{"formula": "Re2S5TeW", "sg": "Cm, monoclinic", "xc": "r2SCAN+D3(BJ)", "avg. NN distance at the Re site (6 neighbors) [Å]": 2.440}
{"formula": "W2ReS5Te", "sg": "Cm", "xc": "r2SCAN+D3(BJ)", "avg. NN distance at the Re site (6 neighbors) [Å]": 2.440}
{"formula": "MoP3ReTa", "sg": "Cm, monoclinic", "xc": "r2SCAN", "avg. NN distance at the Re site (6 neighbors) [Å]": 2.456}
{"formula": "WRe2S2Se4", "sg": "Cm", "xc": "r2SCAN+D3(BJ)", "avg. NN distance at the Re site (6 neighbors) [Å]": 2.470}